DFT results

| Crystal | System | Theory | Remark | BE(Mo 3d5/2) relative to the Fermi edge with single-line experimental calibration [eV] | Binding energy offset of the molybdenum 3d5/2 photoemission peak from the substrate's own peak [eV] |
|---|---|---|---|---|---|
| Mo(110), with half a layer of O in threefold hollows (2×1) | surface Mo atom (bonded to O and 10 Mo, and to C and Zn of the adsorbate; 1.0 Å below the adsorbate-free surface's top heavy atom) beside intact adsorbed ZnEt2, coverage 0.89 per nm² | RPBE ΔSCF on r²SCAN+rVV10 geometries | its lab check passed, but had no case like this; at best metastable, as a reacted form is lower | 228.13 | 0.24 |